LaMg2ZnP3 in P6_3/mmc, (10-11)-oriented surface; r²SCAN (remark: may be polar); surface energy: 0.91 J/m2
MgNi2P in Pnma, (211)-oriented surface, no spin; r²SCAN; surface energy: 1.37 J/m2
PtTe5 in P2/m, (100)-oriented surface; r²SCAN; surface energy: 0.25 J/m2
SrYIn in P63/mmc, (10-13) surface; r²SCAN; surface energy: 0.72 J/m2
LiSr17Cu18P18 in P3m1, (10-11)-oriented surface; r²SCAN; surface energy: 0.93 J/m2
Ba24Si7O36(PO4) in I-4m2, (110)-oriented surface; r²SCAN; surface energy: 0.66 J/m2
Mg3In in R-3m, (20-25) surface; r2SCAN+rVV10; surface energy: 0.72 J/m2
Fe-langasite Sr3Fe3TaSi2O14, (11-21)-oriented surface; r²SCAN (remark: may be polar); surface energy: 1.08 J/m2
ordered Mg0.5Hg0.5Te in I-42d, (100)-oriented surface; r2SCAN+rVV10; surface energy: 0.37 J/m2
AgAu5 in C2/m, (100)-oriented surface; r²SCAN; surface energy: 0.89 J/m2
ordered V3Ge0.5Si0.5 in Pm-3, (210)-oriented surface; PBEsol; surface energy: 2.64 J/m2
DyIr2Si2 in I4/mmm, (116)-oriented surface; r²SCAN; surface energy: 1.92 J/m2
Pd3Hg in I4/mmm, (112)-oriented surface; r²SCAN; surface energy: 1.21 J/m2
Ni2Pt3 in I4/mmm, (105)-oriented surface; r²SCAN; surface energy: 1.75 J/m2
In in I4/mmm, (101) surface; r²SCAN; surface energy: 0.35 J/m2 [measured: In (I4/mmm): mean surface energy = 0.63 J/m² (generally measured just below the melting point)]
K2ZnSiTe4 in I-42m, (110)-oriented surface; r2SCAN+rVV10; surface energy: 0.31 J/m2